Simulation summary

Compound & Space group & Case & Method & Surface energy [J/m2] \\
\hline
SnLi₂Te₃ & Cmc2₁ & (201) face & r²SCAN+rVV10 & 0.40 \\